DFT results

[TPSS] Cs2RbAgF4 [Immm] (remark: doubtful: it includes the strain energy of another functional's geometry): formation energy referenced to the Immm phases of Cs3AgF4 and Rb3AgF4 = 15.27 meV atom⁻¹
[r²SCAN] rhombohedral Pb2Sn2S3Se [R-3m, rhombohedral], -4.5% [0001] uniaxial strain, lateral dimensions fixed: mean distance to the closest neighbouring atom = 2.910 Å, d_min(Se–first shell) = 2.958 Å, maximum first-shell bond length around selenium = 2.958 Å
[HSE] monoclinic MgCd3SeTe2S [Pm, monoclinic]: calculated band gap Eg = 1.2 eV
[PET-OMat-S (machine-learned potential)] tetragonal HfTiSi2O8 [I-4m2, tetragonal]: cell volume per atom = 11 Å³ per atom
[BEEF-vdW] tetragonal AlB4N5 [I-4, tetragonal]: harmonic average of the effective mass of holes over crystal directions = 0.611 m_0, shear modulus (VRH average) = 266.4 GPa, E_VRH = 624.0 GPa, elastic constant C11 = 631.5 GPa, elastic constant C12 = 130.1 GPa
[PBEsol on HSE06 bands+SOC] Ga3AlN3P [R3m], +1% biaxial strain in the (0001) plane: directionally averaged electron mobility at 300 K = 1092 cm²/(V s), average electron mobility μe parallel to the strain plane at 300 K = 1037 cm²/(V s), mobility of electrons along the normal to the strained plane at T = 300 K = 1201 cm²/(V s), one-third of the trace of the hole mobility tensor at 300 K = 55.52 cm²/(V s), μh (strain-plane average, 300 K) = 66.33 cm²/(V s), out-of-plane hole mobility at 300 K (normal to the strain plane) = 33.91 cm²/(V s)
[PET-MAD-S 1.6 (machine-learned potential)] trigonal Mg3Zn2 [P-3m1, trigonal]: E_form = -0.1 eV/atom
[GGA-PBEsol] orthorhombic PtRh3 [Cmmm, orthorhombic]: DOS near EF (about ±0.2 eV) = 1.495 states/eV per atom, mean Fermi speed = 4.097 10⁵ m/s, shear modulus (VRH average) = 152.5 GPa, E_VRH = 390.4 GPa, ν_VRH = 0.280, longitudinal sound speed in the polycrystalline material = 5.751 km s⁻¹
[HSE03] tetragonal Y3Co2Ga [P4/mmm, tetragonal], using the Sc3Co2Ga cell parameters: calculated band gap Eg = 0.0 eV
[GGA-PBEsol] NbV3Pd8 [C2/m]: DOS near EF (about ±0.4 eV) = 0.789 states/eV per atom, shear modulus (VRH average) = 89.17 GPa, E_VRH = 235.9 GPa, ν_VRH = 0.323, longitudinal sound speed in the polycrystalline material = 5.651 km s⁻¹, S-wave velocity of the polycrystalline material = 2.889 km s⁻¹
[TASK] Be2HgSSe2 [Cmc21]: calculated band gap Eg = 2.9 eV
[vdW-DF-C09] orthorhombic AuSn [Pnma, orthorhombic] (remark: doubtful: it relaxed to a cell whose proportions differ from the given one's by over 8%): E_form = -0.1 eV/atom [lab value: AuSn (hexagonal, P63/mmc): formation enthalpy = -30.5 kJ/mol (298 K)]
[r²SCAN] RhAsSe [P213], at 5 GPa: εs = 22
[BEEF-vdW] orthorhombic Ti2Ta2SeS [Imma, orthorhombic]: DOS near EF (about ±0.4 eV) = 0.603 states/eV per atom, formation energy referenced to the P4/nmm phases of TiTaSe and TiTaS = 1.514 meV atom⁻¹
[r²SCAN] tetragonal HfZrTi2N4 [I4/mmm, tetragonal]: calculated band gap Eg = 0.0 eV
[GGA-PBEsol] rhombohedral In5Al2P4As3 [R3m, rhombohedral] (remark: without LO-TO splitting): ω_max(Γ) = 429 cm⁻¹
[r²SCAN] rhombohedral Mg3ZnSe4 [R-3m, rhombohedral] (remark: without LO-TO splitting): ω_max(Γ) = 332 cm⁻¹
[revPBE0] orthorhombic CdHgSeTe [Pmm2, orthorhombic]: calculated minimum direct band gap = 1.202 eV
[r²SCAN] monoclinic GaAl5P5As [Cm, monoclinic], biaxial ε∥ = -1%, (001) plane (remark: without LO-TO splitting): ω_max(Γ) = 455 cm⁻¹
[optB86b-vdW] θ-Al2Cu [I4/mcm]: DOS near EF (about ±0.4 eV) = 0.346 states/eV per atom
[HSE] orthorhombic Sc2Mn2CoNi3 [Fmmm, orthorhombic]: calculated band gap Eg = 0.0 eV
[r2SCAN-L] tetragonal Bi2Pd: E_form = -0.2 eV/atom
[PET-OMat-S (machine-learned potential)] monoclinic Al2S2Se [Cc, monoclinic]: shear modulus (VRH average) = 19.96 GPa, E_VRH = 48.09 GPa, ν_VRH = 0.205, longitudinal sound speed in the polycrystalline material = 4.439 km s⁻¹, S-wave velocity of the polycrystalline material = 2.705 km s⁻¹, elastic Debye temperature θD = 308.4 K
[r²SCAN] tetragonal MgNb2Si2 [P4/mbm, tetragonal]: cell volume per atom = 16 Å³ per atom